Calculated properties

| compound | space group | case | method | displacement of Pt from the lattice site [Å] |
|---|---|---|---|---|
| 4H-SiC | P6_3mc, hexagonal | platinum substituting for silicon, 4H phase, h site of the Si sublattice, -1 charge state, spin moment 3 μB | DFT-r2SCAN | 0.01 |
| MgO | Fm-3m | Pt on Mg's site, charge +2 | DFT-r2SCAN | 0.00 |
| diamond (C) | - | substitutional platinum dopant, defect charge -1, spin magnetic moment 3 μB | DFT-r2SCAN | 0.00 |